Formula & Symmetry & Functional & Remark & Bulk elastic modulus [GPa] \\
\hline
hexagonal Cr₂Cu₃Ge & P6₃/mmc & SevenNet-0 (machine-learned potential) & not the ground state & 105 \\
monoclinic Co₂Cu & P2/m & EAM (force field) & - & 161 \\
cubic Cu₃LiTe₄Zr & P4̄3m & AM05 & - & 39 \\
orthorhombic CoNi₃Ru₄ & Imm2 & r2SCAN & - & 269 \\